[PBEsol+D3(BJ)] GaAl₃PSb₃ in R3m: electronic density of states near the Fermi level (within about 0.2 eV) = 0.042 states/eV per atom
[HSE06] ZrNi5 in Cmmm, -0.8% uniaxial strain along [010] (remark: without LO-TO splitting): highest Γ-point phonon frequency = 258 cm⁻¹